Calculated properties

C3H9NO3S (P212121) was studied in r2SCAN+rVV10, where its mean C Bader volume equals 8.6 Å3, its mean H Bader volume equals 5.2 Å3, its mean O Bader volume equals 17.2 Å3, its mean N Bader volume equals 10.2 Å3 and its mean S Bader volume equals 5.0 Å3.
Within r²SCAN, Cs2F6LiY (Fm-3m) is found to have a mean Cs Bader volume of 30.5 Å3, a mean Li Bader volume of 3.7 Å3, a mean Y Bader volume of 12.1 Å3 and a mean F Bader volume of 15.6 Å3.
Within r²SCAN, BaTeO3 (P21/c) is found to have a mean Ba Bader volume of 24.5 Å3, a mean Te Bader volume of 21.1 Å3 and a mean O Bader volume of 17.5 Å3.
Within r²SCAN, CaRh6Sb3Si (P-6m2) is found to have a mean Ca Bader volume of 13.1 Å3, a mean Rh Bader volume of 17.4 Å3, a mean Si Bader volume of 10.1 Å3 and a mean Sb Bader volume of 19.9 Å3.
Within r²SCAN, FeGe2RhYb (I-4m2) is found to have a mean Yb Bader volume of 15.8 Å3, a mean Fe Bader volume of 13.0 Å3, a mean Rh Bader volume of 19.4 Å3 and a mean Ge Bader volume of 18.6 Å3.
C18H18Cl2N2 (P2_1/c) was studied in r2SCAN+rVV10, where its mean C Bader volume equals 9.8 Å3, its mean H Bader volume equals 6.6 Å3, its mean N Bader volume equals 15.3 Å3 and its mean Cl Bader volume equals 31.3 Å3.
Within r²SCAN, In6LaPd (P4/mmm) is found to have a mean La Bader volume of 27.2 Å3, a mean Pd Bader volume of 22.0 Å3 and a mean In Bader volume of 25.4 Å3.
Within r2SCAN+U+rVV10, CuO4Ru (I4_1/a) is found to have a mean Cu Bader volume of 10.2 Å3, a mean Ru Bader volume of 10.5 Å3 and a mean O Bader volume of 11.9 Å3.
Al4LaSc3 (Pmma) was studied in r²SCAN, where its mean La Bader volume equals 24.4 Å3, its mean Sc Bader volume equals 13.3 Å3 and its mean Al Bader volume equals 26.7 Å3.
Within r²SCAN, B8Rh18Zn11 (P4/mbm) is found to have a mean Rh Bader volume of 15.2 Å3, a mean Zn Bader volume of 10.9 Å3 and a mean B Bader volume of 6.6 Å3.
Sb3Se4 (C2/m) was studied in r2SCAN+rVV10, where its mean Sb Bader volume equals 24.4 Å3 and its mean Se Bader volume equals 30.0 Å3.
Within r²SCAN, Ge3Pt9Tb2 (C2/c) is found to have a mean Tb Bader volume of 14.6 Å3, a mean Pt Bader volume of 18.8 Å3 and a mean Ge Bader volume of 12.0 Å3.
Within r2SCAN+U, K4Cr2O7 (C2) is found to have a mean K Bader volume of 19.6 Å3, a mean Cr Bader volume of 7.9 Å3 and a mean O Bader volume of 18.1 Å3.
Cl3HoNSm (C2/m) was studied in r2SCAN+rVV10, where its mean Sm Bader volume equals 17.0 Å3, its mean Ho Bader volume equals 14.6 Å3, its mean N Bader volume equals 16.9 Å3 and its mean Cl Bader volume equals 28.9 Å3.
Within r²SCAN, Ir2La4Sn (Cmcm) is found to have a mean La Bader volume of 25.4 Å3, a mean Ir Bader volume of 33.7 Å3 and a mean Sn Bader volume of 44.8 Å3.
Within r2SCAN+rVV10, AsBi2SSr6 (P2_1/c) is found to have a mean Sr Bader volume of 23.6 Å3, a mean Bi Bader volume of 68.6 Å3, a mean As Bader volume of 47.7 Å3 and a mean S Bader volume of 38.7 Å3.